{"compound": "Ta₉Sn₂Pb", "space_group": "No. 12", "method": "r2SCAN", "remark": "doubtful", "energy of mixing from Ta3Sn and Ta3Pb in the P4/mmm structure [meV/atom]": 0.223}